DFT results

compound	symmetry	method	result
ScPt3Ge2	C2/m	r2SCAN meta-GGA	resistivity times mean free path along worst axis 54.2 ×10⁻¹⁶ Ω m²
V₃W₃Cr₂	Immm, no. 71	r2SCAN meta-GGA	resistivity times mean free path along worst axis 16.3 ×10⁻¹⁶ Ω m²
Rb₃Ag₂CaBr₉	P-3m1, no. 164	r2SCAN+rVV10	resistivity times mean free path along worst axis 231 ×10⁻¹⁶ Ω m²
Cu₃CrTe₂S₂	Cmm2, no. 35	r2SCAN meta-GGA	resistivity times mean free path along worst axis 76.5 ×10⁻¹⁶ Ω m²
Sc2Ni3Si2	Pbam	r2SCAN meta-GGA	resistivity times mean free path along worst axis 47.5 ×10⁻¹⁶ Ω m²
HfTa₂Si	Cmcm, no. 63	r2SCAN meta-GGA	resistivity times mean free path along worst axis 24.0 ×10⁻¹⁶ Ω m²
Sr₈In₂Ga	C2/m, no. 12	r2SCAN meta-GGA	resistivity times mean free path along worst axis 199 ×10⁻¹⁶ Ω m²; spin polarisation of current 97 %
Ca6Pd5Cu	Immm	r2SCAN meta-GGA	resistivity times mean free path along worst axis 21.8 ×10⁻¹⁶ Ω m²
Sc₄Rh₂Ga	R-3m, no. 166	r2SCAN meta-GGA	resistivity times mean free path along worst axis 22.5 ×10⁻¹⁶ Ω m²
RuPd3In4	P4/mmm	r2SCAN meta-GGA	resistivity times mean free path along worst axis 23.8 ×10⁻¹⁶ Ω m²
Ti₃Ta₄Nb₄	C2/m, no. 12	r2SCAN meta-GGA	resistivity times mean free path along worst axis 10.2 ×10⁻¹⁶ Ω m²
Co2Ni3	Fdd2	r2SCAN meta-GGA	resistivity times mean free path along worst axis 11.6 ×10⁻¹⁶ Ω m²; spin polarisation of current 80 %
Ir₃Zn	I4/mmm, no. 139	r2SCAN meta-GGA	resistivity times mean free path along worst axis 14.2 ×10⁻¹⁶ Ω m²
Hf₂Al₃Si₂	C2/m, no. 12	r2SCAN meta-GGA	resistivity times mean free path along worst axis 17.3 ×10⁻¹⁶ Ω m²
Ti₃Rh₅Pd	P6₃/mcm, no. 193	r2SCAN meta-GGA	resistivity times mean free path along worst axis 23.1 ×10⁻¹⁶ Ω m²
Mg3PdGa	Pmmn	r2SCAN meta-GGA	resistivity times mean free path along worst axis 14.0 ×10⁻¹⁶ Ω m²